Computed values

- orthorhombic ZrSSe (Imma, orthorhombic): GGA-PBE density 4.421 g/cm³, mean distance to the nearest neighbour 2.619 Å, lattice constant a 7.465 Å, lattice constant b 7.667 Å, lattice constant c 10.62 Å, mean distance from the Zr site to its 6 nearest neighbours 2.642 Å
- monoclinic Al$_{2}$InAsP$_{2}$ (Cm, monoclinic): GGA-PBEsol density 3.721 g/cm³, mean distance to the nearest neighbour 2.406 Å, lattice constant a 13.26 Å, lattice constant b 4.011 Å, lattice constant c 5.668 Å, β of the conventional cell 115.1 °
- hexagonal NiCu$_{2}$S$_{3}$ (P$\bar{6}$m2, hexagonal): GGA-PBE density 4.689 g/cm³, mean distance to the nearest neighbour 2.190 Å, lattice constant a 3.756 Å, lattice constant c 16.35 Å, mean distance from the S site to its first shell of neighbours 2.237 Å
- cubic AlP: GGA-PBE density 2.305 g/cm³, mean distance to the nearest neighbour 2.385 Å, lattice constant a 5.507 Å, mean distance from the Al site to its 4 nearest neighbours 2.385 Å; vs observed: density 2.38 g/cm³ (298 K), a = 5.451 Å (cubic)
- tetragonal ZnCd$_{2}$MgS$_{4}$ (I$\bar{4}$, tetragonal): GGA-PBE density 3.878 g/cm³, mean distance to the nearest neighbour 2.430 Å, lattice constant a 5.754 Å, lattice constant c 11.45 Å, mean distance from the S site to its 4 nearest neighbours 2.490 Å
- GaYBN3 (P3m1): GGA-PBE density 4.912 g/cm³, mean distance to the nearest neighbour 1.821 Å, lattice constant a 3.229 Å, lattice constant c 15.83 Å, mean distance from the Y site to its 4 nearest neighbours 2.167 Å
- hexagonal NbMg$_{14}$Na (P$\bar{6}$m2, hexagonal): GGA-PBEsol density 2.141 g/cm³, mean distance to the nearest neighbour 3.066 Å, lattice constant a 6.342 Å, lattice constant c 10.16 Å, mean distance from the Nb site to its 12 nearest neighbours 3.092 Å
- Al2SbP (P-6m2): PBE+D3(BJ) density 3.560 g/cm³, mean distance to the nearest neighbour 2.467 Å, lattice constant a 4.273 Å, lattice constant c 6.097 Å, mean distance from the Sb site to its 3 nearest neighbours 2.467 Å
- Ba2ZrRuO6 (P4/mmm): GGA-PBEsol (remark: not the ground state) density 6.811 g/cm³, mean distance to the nearest neighbour 2.189 Å, lattice constant a 4.095 Å, lattice constant c 8.184 Å, mean distance from the Ba site to its 12 nearest neighbours 2.895 Å
- monoclinic SnK$_{2}$GeCl$_{6}$ (Pm, monoclinic): r²SCAN density 2.664 g/cm³, mean distance to the nearest neighbour 2.583 Å, lattice constant a 5.714 Å, lattice constant b 6.978 Å, lattice constant c 7.844 Å, β of the conventional cell 106.0 °
- tetragonal SnK$_{2}$BrClI$_{4}$ (I4mm, tetragonal): r²SCAN density 3.859 g/cm³, mean distance to the nearest neighbour 2.977 Å, lattice constant a 8.247 Å, lattice constant c 10.37 Å, mean distance from the K site to its 12 nearest neighbours 3.977 Å
- orthorhombic GePbCSn (Pmm2, orthorhombic): r²SCAN density 7.268 g/cm³, mean distance to the nearest neighbour 2.381 Å, lattice constant a 3.805 Å, lattice constant b 4.149 Å, lattice constant c 5.942 Å, mean distance from the Pb site to its 2 nearest neighbours 2.414 Å
- pyrochlore Sn$_{2}$Bi$_{2}$O$_{7}$, -2% [001] uniaxial strain: GGA-PBE density 8.276 g/cm³, mean distance to the nearest neighbour 2.152 Å, shortest distance from Bi to its first shell of neighbours 2.321 Å, longest distance from Bi to its first shell of neighbours 2.618 Å, mean transverse strain 0.590 %
- rhombohedral RuPbO$_{3}$ (R3m, rhombohedral): GGA-PBE (remark: not the ground state) density 9.204 g/cm³, mean distance to the nearest neighbour 2.091 Å, lattice constant a 5.654 Å, lattice constant c 6.965 Å, mean distance from the Ru site to its 6 nearest neighbours 2.007 Å
- orthorhombic MgCd$_{2}$S$_{2}$Se (Imm2, orthorhombic): GGA-PBE density 4.133 g/cm³, mean distance to the nearest neighbour 2.544 Å, lattice constant a 4.207 Å, lattice constant b 4.218 Å, lattice constant c 17.76 Å, mean distance from the Mg site to its 4 nearest neighbours 2.532 Å
- rhombohedral ZnPbS$_{2}$ (R$\bar{3}$m, rhombohedral): GGA-PBEsol density 6.868 g/cm³, mean distance to the nearest neighbour 2.654 Å, lattice constant a 3.823 Å, lattice constant c 19.30 Å, mean distance from the Zn site to its 6 nearest neighbours 2.567 Å